At the DFT (LDA) level, NiZnAs(001) (No. 129) (16.6 Å film) shows a theoretical E_g of 0.00 eV.

At the DFT-HSE06 level, W2O3I4 (C2/m) shows a theoretical E_g of 0.00 eV.

At the DFT-HSE06 level, Ba2IrNiZn6(11-20) (No. 166) (13.2 Å film) shows a theoretical E_g of 0.00 eV.

At the DFT-HSE06 level, ordered Ba0.5Sr0.5Sn2O3 (No. 38) shows a theoretical E_g of 1.20 eV.

According to PBE0-1/3, ordered Zn0.75Hg0.25S0.25Se0.75 (No. 6) has a theoretical E_g of 2.86 eV.

At the r²SCAN+D3(BJ)-ATM+SOC level, Zr2Rh2In(100) (No. 127) (11.2 Å film) shows a theoretical E_g of 0.00 eV.

According to N12-SX, a sheet of HgVO3 (P-1) (2 layers) has a theoretical E_g of 3.15 eV.

According to MS2, MnSO4 (No. 63) has a theoretical E_g of 2.29 eV.

At the DFT-r2SCAN level, CoGa2Al6(001) (No. 71) (12.4 Å film) shows a theoretical E_g of 0.00 eV.

According to DFT-HSE06, Cs2Rb2AgAu3S2Se2 (P1) (remark: doubtful: the cells may differ in a second way, such as a distortion that only some of them made, so their differences needn't come from the stated change) has a theoretical E_g of 2.54 eV.

At the HSEsol level, the (100) surface of Sc4CP2 (Pbam) (12.9 Å film) shows a theoretical E_g of 0.00 eV.

According to DFT-HSE06, MgSc2Ge2 (P4/mbm) has a theoretical E_g of 0.00 eV.

At the r²SCAN+rVV10 level, the (010) surface of Sc3Ir2Co (Cmmm) (13.4 Å film) shows a theoretical E_g of 0.00 eV.

At the r²SCAN+rVV10 level, ZrReS4 (No. 12) (remark: doubtful: the cells may differ in a second way, such as a distortion that only some of them made, so their differences needn't come from the stated change) shows a theoretical E_g of 0.00 eV.

According to WC, a (100) film of Pd8SbTe2 (about 7 Å thick (on the ordered crystal's own axes)) has a theoretical E_g of 0.00 eV.

According to HSE12, Au4In2Sb(11-20) (No. 166) (9.0 Å film) has a theoretical E_g of 0.00 eV.